DFT results

r2SCAN+D3(BJ) predicts that B4N3P in P-6m2 (remark: doubtful: the gap is so narrow that the bands may be inverted) has an electron effective mass of 0.04 m_e. DFT-PBEsol gives LaCo2Si in R-3m (on the lattice of LaPt2Si) a calculated E_g of 0.0 eV. DFT-PBEsol predicts that Ta3CN2 in P-6m2 has a ΔH_f of -0.9 eV per atom. DFT-PBEsol gives intermetallic BaSrPt10 in P6/mmm (-1% equibiaxial strain in (0001)) a calculated E_g of 0.0 eV.